Calculations on rhombohedral Sc5CuSe6S2 (space group R3m, no. 160) (+1% biaxial strain in the (0001) plane) with HSE06 yield a theoretical band gap of 1.96 eV.
Calculations on hexagonal ZnSnSSe (space group P6_3mc, no. 186) (+0.5% biaxial strain in the (0001) plane) with revM11 yield a theoretical band gap of 5.23 eV.
With HSEsol, we obtain for tetragonal uranium gold antimonide (UAuSb2) (space group P4/nmm, no. 129) (+2% biaxial strain in the (001) plane) a theoretical band gap of 0.00 eV.
With WC, we obtain for Rh2Pd3 (space group R-3m) (+1.6% uniaxial strain along [1-100]) a theoretical band gap of 0.00 eV.